Calculated properties

CoCp2 adsorbed on bare Mo(110), not dissociated, surface concentration 0.89E14 cm-2
functional: rev-vdW-DF2
remark: partly dissociated, with a bond stretched by over 18%
shortest Co_ads–Mo_surf bond distance: 2.53 angstrom